DFT results

* alpha-Al$_2$O$_3$ [R$\bar{3}$c, no. 167], magnesium atom occupying an aluminum lattice site (Mg$_{Al}$), charge 0, spin 1/2, about C1 symmetry, nucleus: Al with 6 O at 1.83 to 2.05 Å, 2.05 Å from the atom with the most spin: PBEsol on HSE06 geometries aluminum-27 nuclear quadrupole coupling eQV_zz/h 2.61 MHz, net unpaired spin inside the atomic Voronoi polyhedron -0.003 electrons
* w-AlN, vacant aluminum site (Va$_{Al}$), charge -2, spin 1/2, about Cs symmetry, nucleus: Al with 4 N at 1.88 to 1.90 Å, 4.62 Å from the atom with the most spin, mean of 2 alike: r2SCAN on HSE06 geometries (remark: the sign means little, as η is near 1) aluminum-27 nuclear quadrupole coupling eQV_zz/h 1.96 MHz